Calculated properties

| Crystal | Theory | Remark | Result |
|---|---|---|---|
| P4/nmm TaMoN(001) on F-43m GaP(110) | r2SCAN+rVV10 | this method failed a lab check: work of separation | work of separation W_sep 1.24 J/m2 |
| double perovskite Ca3WO6(010) on cubic Si(110), coincidence cell 2 | r2SCAN+rVV10 | - | work of separation W_sep 2.08 J/m2; smallest cross-interface atomic separation 1.66 Å; interface dipole potential step ΔV -1.22 eV |
| cubic ScPtSb(110) on B1 KF(100) | r2SCAN+rVV10 | - | work of separation W_sep 0.630 J/m2; smallest cross-interface atomic separation 2.03 Å; interface dipole potential step ΔV 3.74 eV |
| AgMg(110) on ZrO2(001) (tetragonal zirconia structure) | r2SCAN+rVV10 | this method failed a lab check: a work of adhesion's change between two substrates | work of separation W_sep 0.960 J/m2; work of adhesion (limited to the metal's work of cohesion) 0.956 J/m2; contact angle 97.0 degrees |
| P63mc InN(0001)A on P-3m1 MgCl2(0001) | r2SCAN+rVV10 | - | work of separation W_sep 0.282 J/m2; smallest cross-interface atomic separation 3.10 Å |
| cubic LaN(100) on orthorhombic Sb2S3(100) | r2SCAN+rVV10 | - | work of separation W_sep 0.547 J/m2; smallest cross-interface atomic separation 3.06 Å; interface dipole potential step ΔV -1.08 eV |
| P63/mmc Mg(0001) on C2/m CuNbO3(021) | r2SCAN+rVV10 | this method failed a lab check: work of separation | work of separation W_sep 1.72 J/m2 |
| P63/mmc YSF(10-10) on Fd-3m Si(110) | r2SCAN+rVV10 | - | work of separation W_sep 0.717 J/m2; smallest cross-interface atomic separation 1.85 Å; interface dipole potential step ΔV -0.774 eV |
| two-layer Mg3Si4O10(OH)2 slab | r2SCAN+rVV10 | - | ideal work of separation 0.248 J/m2; interlayer sliding stiffness 21.9 GPa/nm; interlayer gap measured between outermost atom centers 2.67 Å |
| cubic SrS(100) on rhombohedral KSmS2(10-14) | r2SCAN+rVV10 | - | work of separation W_sep 1.06 J/m2; smallest cross-interface atomic separation 2.87 Å; interface dipole potential step ΔV -0.359 eV |
| P63/mmc Cd(0001) on I-42d CuGaTe2(103) | r2SCAN+rVV10 | this method failed a lab check: work of separation | work of separation W_sep 0.728 J/m2 |
| hexagonal C(0001) on B1 MgO(100), coincidence cell 2 | r2SCAN+rVV10 | this method failed a lab check: work of separation | work of separation W_sep 0.322 J/m2 |